Simulation summary

Compound, Space group, Case, Theory, Remark, Result
barium triselenide, Cmcm, "(001) facet, d_slab = 8.8 Å", r2SCAN+D4, -, electron affinity 3.67 eV
cryolite-type sodium hexafluoroscandate, -, "Cl on the F site (site 1 of 3), 1-in-24 replacement", PBEsol, -, substitution energy 2.52 eV
Al3Nb12Sn, Pmmm, "neutral Nb-on-Al antisite defect (site 2 of 2), relative to the pure elements, supercell of 32 atoms", HSE06, doubtful: it includes the strain energy of another functional's geometry, energy of formation 0.21 eV
AuCoO2, R-3m, "(11-20) facet, d_slab = 10.0 Å", HSE06, -, theoretical energy band gap 0.66 eV
Ti3MoCo2, -, "(101) film, about 9 Å thick ({310} on the underlying cubic axes), with Ir for the outermost Co", PBEsol, -, theoretical energy band gap 0.00 eV
F6FrMnRb, F-43m, "(110) facet, d_slab = 9.4 Å", r2SCAN, -, net magnetization 0.33 μB per atom
zirconium monophosphide, R3m, "As on the P site (site 2 of 2), 1-in-14 replacement", OFR2, -, N(E) within ~0.4 eV of E_F 0.302 states/eV per atom
B4HfIr3, P-3, "neutral Hf vacancy defect, relative to the pure elements, supercell of 48 atoms", r2SCAN, -, energy of formation 2.33 eV
CaCu2Se3SiTe, Cm, -, HSE06, -, V/N 24.7 A^3/atom
AsLa2Te, Pmmn, -, r2SCAN, -, cell parameter a 4.439 Å; b 6.349 Å; c lattice constant 9.084 Å; ρ_calc 6.231 g/cm^3; ⟨d_NN⟩ 3.068 Å; mean separation ⟨d⟩ between arsenic and its 6 closest neighbors 3.082 Å
As2Cu3KRb2, R-3m, -, PBEsol, -, mean high-frequency relative permittivity 7.410; static refractive index n(0) averaged over directions 2.722
Co5TaTi6, Immm, "(001) facet, d_slab = 18.9 Å", r2SCAN, doubtful, surface energy γ 2.26 J/m^2
BCrZr, P4/nmm, "neutral Cr vacancy defect, relative to the pure elements, supercell of 24 atoms", HSE06, doubtful: it includes the strain energy of another functional's geometry, energy of formation 2.67 eV
FePt2, P-62m, "(10-10) facet, d_slab = 19.1 Å", r2SCAN+rVV10, -, net magnetization 1.36 μB per atom
Zn3Zr, P63/mmc, "Nb on the Zr site, 1-in-6 replacement", PET-MAD-S 1.6 (machine-learned potential), -, substitution energy 0.85 eV
C2Nb2Ta, R-3m, "(11-20) facet, d_slab = 9.4 Å", r2SCAN+SOC, -, surface energy γ 3.33 J/m^2
MgNi2As, Cmcm, "(010) surface, 14.4 Å film", PBEsol, -, work function 3.71 eV
AuO2Pd, P63/mmc, "neutral Au-on-Pd antisite defect, relative to the pure elements, supercell of 32 atoms", rev-vdW-DF2, doubtful: it includes the strain energy of another functional's geometry, energy of formation 1.66 eV
HfSnS3Se, Imm2, "(110) surface, 5.2 Å film", PBEsol, -, valence band maximum below the vacuum level 5.83 eV
Al4GaP2Sb3, Cm, "Ge on the Sb site (next to 2 Al and 2 Ga), 1-in-9 replacement", HSE06, -, theoretical largest energy gap near the Fermi level 1.107 eV; theoretical E_LUMO − E_HOMO 0.000 eV
Ir8Ni3, C2/m, "(001) facet, d_slab = 9.3 Å", PBEsol, -, theoretical energy band gap 0.00 eV
AlBiO3, Pcca, "(001) facet, d_slab = 4.9 Å", HISS+SOC, doubtful: it includes the strain energy of another functional's geometry, surface energy γ 1.11 J/m^2
Al6As5P, C2, "(100) facet, d_slab = 17.9 Å", LDA, doubtful: it includes the strain energy of another functional's geometry, surface energy γ 0.91 J/m^2
Al4Ni3Pt, I4/mmm, "(100) facet, d_slab = 10.3 Å", r2SCAN, -, work function 4.86 eV
Al3HfZr12, P4/mmm, "neutral Al vacancy defect (site 2 of 2), 32-atom supercell", vdW-DF3-opt2, -, N(E) within ~0.4 eV of E_F 1.147 states/eV per atom
YRu4As6P6, R-3, -, SevenNet-l3i5 (machine-learned potential), -, "G_VRH 38.91 GPa; isotropic Young's modulus in the Voigt–Reuss–Hill (VRH) scheme 106.8 GPa; ω_max(Γ) of the simulation cell 371.6 cm^-1; energy of mixing ΔE_mix (reference states: YRu4P12 and YRu4As12, both in space group Im-3) 23.74 meV per atom; Voigt-Reuss-Hill Poisson ratio ν_VRH 0.372; aggregate compressional wave velocity V_P 5.414 km s⁻¹"
FeRh3Sc4, I4/mmm, "(100) facet, d_slab = 8.9 Å", r2SCAN, -, net magnetization 0.20 μB per atom
Au4Ag3Al, P4/mmm, "neutral Au vacancy (13-fold site), 32-atom cell", r2SCAN+D4, -, N(E) within ~0.4 eV of E_F 0.277 states/eV per atom
manganese disulfide, P-3m1, "2D sheet, number of layers: 1", rVV10, -, "N(E) within ~0.2 eV of E_F 0.288 states/eV per atom; spin polarization near the Fermi level -32.68 %; largest on-site spin moment 2.844 μB; magnetocrystalline anisotropy energy (MAE, easy axis positive) -0.016 meV per atom; magnetocrystalline anisotropy energy per unit film area (positive for an easy axis) -0.080 mJ/m²; μ_orb of the most magnetic element 0.001 μB"
AlCuIn4O8, F-43m, "neutral Cu-on-In antisite defect, relative to the pure elements, supercell of 28 atoms", r2SCAN, -, energy of formation 1.65 eV
Mg3Y3Ir2Au, P-62m, "(10-10) surface, 19.1 Å film", r2SCAN, -, work function 2.98 eV
In2SSe, P63mc, -, r2SCAN+D3(BJ), -, cell parameter a 3.948 Å; c lattice constant 33.17 Å